amorphous Ga-Zn oxide (Ga:Zn = 2:1), O atom (bonded to 2 Ga and 1 Zn; 3.40 Å from the defect) at an O vacancy holding one H (charge +1; as H on metal; the missing O was bonded to 2 Ga and 1 Zn; nearest metals Ga at 1.7 Å, Zn at 1.8 Å, Ga at 3.0 Å, Zn at 3.3 Å and Ga at 3.5 Å)
functional: HSE06 on r2SCAN geometries
remark: such values missed their lab check; a learned potential made the glass
¹⁷O NMR quadrupolar coupling parameter C_Q: 5.82 MHz

amorphous indium gallium oxide with an atomic In:Ga ratio of 1:1, O atom (bonded to 1 In and 3 Ga at 1.95 to 2.33 Å), melt-quench model no. 5, without defects
functional: LAK on r2SCAN geometries
remark: such values missed their lab check; a learned potential made the glass
¹⁷O NMR quadrupolar coupling parameter C_Q: 2.58 MHz

amorphous indium gallium oxide with an atomic In:Ga ratio of 1:5, O atom (bonded to 1 In and 2 Ga; 3.94 Å from the defect) at an O vacancy holding one H (charge +1; as H on metal; the missing O was bonded to 1 In and 2 Ga; nearest metals Ga at 1.7 Å, In at 2.1 Å, Ga at 2.3 Å, Ga at 3.2 Å and Ga at 3.4 Å)
functional: LAK on r2SCAN geometries
remark: such values missed their lab check; a learned potential made the glass; the sign means little, as η is near 1
¹⁷O NMR quadrupolar coupling parameter C_Q: -4.53 MHz

a-InGaZnO (In:Ga:Zn = 2:3:1), O atom (bonded to 2 In, 1 Ga and 1 Zn at 1.84 to 2.48 Å), melt-quench model no. 7, without defects
functional: r2SCAN with semicore states
remark: such values missed their lab check; a learned potential made the glass
¹⁷O NMR quadrupolar coupling parameter C_Q: -2.00 MHz